According to MS2, IrPdO4 [Cmmm] (+1.5% biaxial strain in the (001) plane) has a net magnetization of 0.20 μ_B/atom. According to SCAN, Al2B3N5 [#119] (at 10 GPa) has a computed Eg (direct) of 3.843 eV. At the HSE06 level, BiSO3F [P21/m] shows an E_f of -1.47 eV atom⁻¹. According to HSE06, Pb3Te4 [R-3m] has an electronic density of states near the Fermi level (within about 0.2 eV) of 0.484 states/eV per atom. At the r²SCAN level, BiNiHf [#216] (-1.5% biaxial strain in the (110) plane) shows a mass per unit volume of 12.51 g/cm3, a mean nearest-neighbor separation of 2.656 Å, a minimum first-shell distance around Ni of 2.656 Å, a distance from Ni to its farthest first-shell neighbor of 2.704 Å and a strain along the (110) plane normal of 1.752 %. According to PBEsol, SrBeAsH [P3m1] has a computed energy gap of 1.35 eV. According to LDA, GaScF6 [#148] has an electron effective mass m* of 1.55 m0. According to r²SCAN, VAg2PO6 [#12] (at 2 GPa) has a computed energy gap of 1.98 eV. At the HSE06 level, MoNbTi3Si3 [#99] shows a computed energy gap of 0.00 eV. At the PBEsol level, Li2CaCd2Te4 [C2/m] shows an electron effective mass m* of 0.19 m0. According to r²SCAN, Ga2NAs [#156] (+0.5% biaxial strain in the (11-20) plane) has a mean atomic volume of 16.7 A^3/atom. At the PBEsol level, HgMg3Te2Se2 [Cmm2] shows a polycrystalline P-wave velocity of 3.514 km/s, a transverse elastic wave velocity in the polycrystal of 1.664 km/s and a Debye temperature ΘD from the average sound velocity of 179.4 K. According to rSCAN, AlB2 [#191] has an E_f of -0.06 eV atom⁻¹. In the lab, AlB2 (P6/mmm) shows a formation enthalpy of -67 kJ/mol, or -0.231 eV/atom (hexagonal). According to SevenNet-l3i5 (machine-learned potential), SnAg2CoTe4 [#121] (remark: not the ground state) has an E_f of -0.06 eV atom⁻¹. At the HSE06 level, Co8Pd [#139] (remark: doubtful: the cell isn't fully relaxed) shows a computed energy gap of 0.00 eV. According to rev-vdW-DF2, AlAuTa2 [#35] (on the lattice of Ta2AuZn) has an electronic density of states near the Fermi level (within about 0.2 eV) of 0.515 states/eV per atom and an average vF of 4.016 10⁵ m/s. According to LDA, NbTiZr2N4 [#156] has an E_f of -1.94 eV atom⁻¹. At the HSE06 level, AlGa2AgGd [#119] shows a B0 of 85 GPa. According to PET-OMat-S (machine-learned potential), AlPN2 [#115] (remark: without LO-TO splitting) has a highest-frequency Γ mode without LO–TO splitting of 586 cm⁻¹. According to SevenNet-0 (machine-learned potential), WTiSi2 [#31] has a Hill shear modulus of 47.14 GPa, a polycrystalline Young's modulus (Hill) of 130.1 GPa, a Poisson's ratio (Hill) of 0.380, a polycrystalline P-wave velocity of 5.413 km/s, a transverse elastic wave velocity in the polycrystal of 2.385 km/s and a Debye temperature ΘD from the average sound velocity of 329.3 K. At the PBEsol level, Cu2SbTe [#187] shows an out-of-plane (c-axis) ρλ product of 7.882 10⁻¹⁶ Ω m². According to AM05, ordered ZnTe0.5Se0.5 [#8] has a computed energy gap of 1.03 eV. Experimentally, ZnTe0.5Se0.5 (alloy, F-43m) has a band gap of 2.3 eV. According to PBEsol+D3(BJ), CaS2O6 [#146] has a mean atomic volume of 16.3 A^3/atom. According to PET-MAD-S 1.6 (machine-learned potential), NH4At [#44] (+1% biaxial strain in the (001) plane) has a mean atomic volume of 18.1 A^3/atom. At the HSE06 level, Cd2Ba3Sb4 [#12] shows an E_f of -0.91 eV atom⁻¹. According to HSE06, AuAgNa2Se2 [#187] (on the lattice of Na2AgAuTe2) has a computed energy gap of 0.00 eV. At the r²SCAN+rVV10 level, FeF4 [#65] (+1.5% uniaxial strain along [100]) (remark: not the ground state; doubtful: two programs disagree under rVV10) shows a mean atomic volume of 12.0 A^3/atom. According to vdW-DF3-opt2, AlNiRuZr [#216] has an electronic density of states near the Fermi level (within about 0.2 eV) of 0.689 states/eV per atom, an average vF of 3.765 10⁵ m/s, a Hill shear modulus of 43.41 GPa, a polycrystalline Young's modulus (Hill) of 120.4 GPa, a single-crystal elastic constant C11 of 202.6 GPa and a single-crystal elastic constant C12 of 165.3 GPa. According to PET-OMat-S (machine-learned potential), TaZrCo4Si4 [#65] has a mean atomic volume of 13.1 A^3/atom. At the r²SCAN level, BiAgBaTe3 [#11] shows a mean atomic volume of 35.1 A^3/atom. At the HSE06 level, ScMoC2 [P63/mmc] shows a computed energy gap of 0.00 eV. According to PBEsol, ZnAg6 [#12] has an E_f of -0.02 eV atom⁻¹.